[HSE06 on r2SCAN geometries] amorphous InGaZnO4, O atom (neighbours Ga at 1.91 Å (which has 4 O), In at 2.21 Å (4 O), In at 2.33 Å (6 O), In at 2.42 Å (6 O); 1.95 Å from the defect) at an O vacancy (charge +2; the missing O was bonded to 3 In and 1 Zn; nearest metals In at 2.2 Å, Zn at 2.3 Å, In at 2.4 Å, In at 2.6 Å and Ga at 3.1 Å) (remark: such values missed their lab check; a learned potential made the glass; the sign means little, as η is near 1): ¹⁷O C_Q = -1.64 MHz, asymmetry parameter η of the electric field gradient tensor = 0.80
[r²SCAN] amorphous 5:1:6 indium-gallium-zinc oxide, O atom (bonded to 2 In and 2 Zn at 1.99 to 2.19 Å), sample 3, generated by quenching, no defect introduced (remark: such values missed their lab check; a learned potential made the glass; the sign means little, as η is near 1): ¹⁷O C_Q = 3.27 MHz, asymmetry parameter η of the electric field gradient tensor = 0.94